Calculations on a H–Ga defect pair (H_i–Ga_Al) in corundum (aluminum(III) oxide) (charge +1, atom: Al with 6 O at 1.78 to 2.17 Å, 2.1 Å from the defect) with r2SCAN ΔSCF (remark: such values missed their lab check, which had only other elements) yield an Al 2p BE shift vs. pristine crystal of 0.67 eV, an initial-state term of ΔEB(Al 2p) (defective minus perfect crystal) of 0.68 eV and a core-hole screening component of the aluminum 2p XPS chemical shift vs. the defect-free crystal of -0.01 eV.

With r2SCAN ΔSCF, we obtain for a P-on-Al substitution (P_Al) in wurtzite aluminium nitride (charge -2, atom: Al with 5 N at 1.93 to 2.07 Å, 4.6 Å from the defect) (remark: such values missed their lab check, which had only other elements) an Al 2p BE shift vs. pristine crystal of -0.96 eV, an initial-state term of ΔEB(Al 2p) (defective minus perfect crystal) of -0.84 eV and a core-hole screening component of the aluminum 2p XPS chemical shift vs. the defect-free crystal of -0.12 eV.

Calculations on an Al atom (bonded to 2 O at 1.78 to 1.87 Å and 2 N at 1.79 to 1.85 Å; 1.7 Å from the defect's centre; 0.7 Å into the amorphous Al2O3 from the interface at the N face (000-1) of Al0.25Ga0.75N) at an O vacancy (charge 0; 1.1 Å into the amorphous Al2O3 from the interface at the N face (000-1) of Al0.25Ga0.75N) in a stack of Al2O3-on-Al0.25Ga0.75N heterostructure with (0001) substrate orientation with r2SCAN ΔSCF on HSE06 geometries (remark: atoms' shifts narrowly missed their lab check; one small model of the interface; the glass has partly ordered; atoms move off their sites; the frozen core made Al's shifts 12% off in test molecules) yield a XPS binding-energy shift of Al 2p from the same atom's defect-free value of -0.89 eV.

Calculations on an Al atom (bonded to 1 O at 1.88 Å, 1 N at 2.00 Å and 3 Ti at 2.81 to 2.98 Å; bonded to the added N; in the electrode's outer plane) at interstitial N (0.4 Å outside the electrode's outer plane) in a stack of monoclinic HfO2(001) between Ti3AlC(001) electrodes with PBEsol ΔSCF on r2SCAN geometries (remark: atoms' shifts narrowly missed their lab check; one small model of the interface; the stack's own moments are left out; the frozen core made Al's shifts 12% off in test molecules) yield an Al 2p XPS chemical shift from the mean line of the electrode interior in the defect-free stack of 1.12 eV, an initial-state part of ΔEB(Al 2p) w.r.t. the mean EB of interior electrode sites with the defect absent of 0.93 eV and an Al 2p BE shift due to core-hole screening, relative to the mean line inside the electrode with the defect absent of 0.19 eV.

Calculations on an Al atom (bonded to 6 O at 1.84 to 2.04 Å; 6.1 Å into the amorphous Al2O3 from the interface) in a stack of amorphous Al2O3 on monolayer WSe2 with PBEsol ΔSCF on HSE06+D3(BJ) geometries (remark: atoms' shifts narrowly missed their lab check; one small model of the interface; the frozen core made Al's shifts 12% off in test molecules) yield an Al 2p XPS peak shift towards higher binding energy from the average position inside the amorphous Al2O3 of -0.29 eV, an initial-state (IS) term of the Al 2p core-level shift (CLS) with the mean line inside the amorphous Al2O3 taken as zero of -0.26 eV and a core-hole screening contribution to the Al 2p shift with respect to the average line in the interior of the amorphous Al2O3 of -0.03 eV.

Calculations on an Al atom (bonded to 4 O at 1.76 to 1.85 Å; 4.8 Å into the amorphous Al2O3 from the interface at the Ga face (0001) of GaN) in a stack of Al2O3-on-GaN heterostructure with (0001) substrate orientation with HSE06 ΔSCF (remark: atoms' shifts narrowly missed their lab check; one small model of the interface; the glass has partly ordered; the frozen core made Al's shifts 12% off in test molecules) yield an Al 2p XPS peak shift towards higher binding energy from the average position inside the amorphous Al2O3 of 0.40 eV.

Calculations on an Al atom (bonded to 3 O at 1.74 to 1.80 Å and 1 N at 1.78 Å; bonded to the added N; 0.5 Å into the amorphous Al2O3 from the interface) at an O vacancy with added N (charge -1; 0.1 Å into the amorphous InGaZnO4 from the interface) in a stack of Al2O3 on InGaZnO4 (both amorphous) with HSE06 ΔSCF (remark: atoms' shifts narrowly missed their lab check; one small model of the interface; includes a wider rearrangement of the stack; the frozen core made Al's shifts 12% off in test molecules) yield a XPS binding-energy shift of Al 2p from the same atom's defect-free value of -0.73 eV.

Calculations on an Al atom (bonded to 4 O at 1.70 to 1.85 Å; 2.9 Å from the defect's centre; 3.1 Å into the amorphous Al2O3 from the interface) at an O vacancy with added H (charge +3; 1.9 Å into the amorphous Al2O3 from the interface) in a stack of Al2O3 on SiO2 (both amorphous) with HSE06 ΔSCF (remark: atoms' shifts narrowly missed their lab check; one small model of the interface; includes a wider rearrangement of the stack; atoms move off their sites; the passivant doesn't stay bonded at the defect; the frozen core made Al's shifts 12% off in test molecules) yield a XPS binding-energy shift of Al 2p from the same atom's defect-free value of 1.62 eV.

With PBEsol ΔSCF on r2SCAN geometries, we obtain for an Al atom (bonded to 3 O at 1.72 to 1.77 Å and 1 N at 1.88 Å; bonded to the added N; 2.6 Å into the amorphous Al2O3 from the electrode's outer plane) at interstitial N (1.0 Å outside the electrode's outer plane) in a stack of TiN(001)/a-Al2O3/TiN(001) stack with 5.2 extra O atoms per nm² (remark: atoms' shifts narrowly missed their lab check; one small model of the interface; the stack has a lower, rebuilt form; includes a wider rearrangement of the stack; atoms move off their sites; the frozen core made Al's shifts 12% off in test molecules) a XPS binding-energy shift of Al 2p from the same atom's defect-free value of -0.62 eV, a contribution of initial-state effects to the aluminum 2p XPS shift compared with the same atom without the defect of -0.45 eV and a final-state relaxation contribution to the Al 2p BE shift vs. the same atom with no defect of -0.17 eV.

With HSE06 ΔSCF, we obtain for an Al atom (bonded to 5 O at 1.80 to 1.90 Å; 4.0 Å into the amorphous Al2O3 from the interface) in a stack of orthorhombic HfO2(100) on amorphous Al2O3 (remark: atoms' shifts narrowly missed their lab check; one small model of the interface; the frozen core made Al's shifts 12% off in test molecules) an Al 2p XPS peak shift towards higher binding energy from the average position inside the amorphous Al2O3 of -0.29 eV.